HfTi2TaN4 (P3m1) by DFT-PBE → volume 10.4 Å³/atom
AgAl5Se8 (F-43m) by MACE-MPA-0+D3(BJ) (machine-learned potential) → bulk modulus 77 GPa
PdAuSn8 (C222), -1.5% biaxial strain in the (001) plane by DFT-PBEsol → mean in-plane stress, positive in tension -1.717 GPa
La2MnSiO6 (P-1) by PW91 (remark: not the ground state; doubtful) → hole mass (harmonic mean over directions) 1.587 m_e